{"compound": "Ca4MnFe3O10", "space_group": "P21/c", "method": "r2SCAN+U", "Mn 3d orbital occupancy per atom": 4.9, "centre of gravity of the occupied Mn 3d states with respect to the top of the valence band [eV]": -3.36, "Fe 3d orbital occupancy per atom": 5.7, "centre of gravity of the occupied Fe 3d states with respect to the top of the valence band [eV]": -5.62, "O 2p orbital occupancy per atom": 5.3, "centre of gravity of the occupied O 2p states with respect to the top of the valence band [eV]": -2.82}
{"compound": "ordered Mg2Sn0.75Ge0.25", "space_group": "Pm-3m", "method": "r2SCAN shifted to the HSE06 gap", "long-wavelength refractive index": 3.93, "high-frequency dielectric constant": 15.4, "n(589 nm)": 5.63, "direct optical absorption onset E_onset at 1 μm⁻¹ [eV]": 1.57, "theoretical absorption threshold measured from the band-gap energy [eV]": 1.20, "direct optical absorption onset E_onset at 10 μm⁻¹ [eV]": 2.16}
{"compound": "SrCaAl2Si2", "space_group": "P-3m1", "method": "r²SCAN", "Re(ε) at 633 nm": 8.7, "imaginary relative permittivity (2nk) at 633 nm": 4.7}
{"compound": "IrSe2", "space_group": "Pnma", "method": "r²SCAN", "density of states at the Fermi energy including spin-orbit interaction [per eV per atom]": 0.27}
{"compound": "F8PuSn2", "space_group": "C2/m", "method": "HSE", "theoretical minimum direct band gap [eV]": 2.04}
{"compound": "AgCaF4", "space_group": "I41/a", "method": "r²SCAN", "elastic constant C16 [GPa]": 0.9}
{"compound": "Ir3PtSi4Zr2", "space_group": "P-4m2", "system": "193Ir Mössbauer parameters", "method": "r²SCAN", "site-averaged isomer shift δ_IS (rel. to Ir metal) [mm/s]": 0.77}
{"compound": "ordered CuIn0.5Al0.5Se0.5S1.5", "space_group": "P1", "method": "r²SCAN", "elastic constant C44 [GPa]": 42.1, "elastic constant C55 [GPa]": 42.9, "elastic constant C66 [GPa]": 41.2, "elastic constant C14 [GPa]": 0.1, "elastic constant C15 [GPa]": -0.8, "elastic constant C16 [GPa]": -0.6}
{"compound": "YVCo2Sb2", "space_group": "Pmn21", "method": "r²SCAN", "VB1–VB2 splitting [eV]": 0.00}
{"compound": "Ca2NiIn8", "space_group": "P4/mmm", "method": "r²SCAN", "bulk elastic modulus [GPa]": 52}
{"compound": "La6TeO12", "space_group": "R-3", "method": "r²SCAN", "elastic constant C15 [GPa]": -3.7}
{"compound": "Ge3LaMn", "space_group": "P63/mmc", "method": "r²SCAN", "N(E_F) [per eV per atom]": 0.42}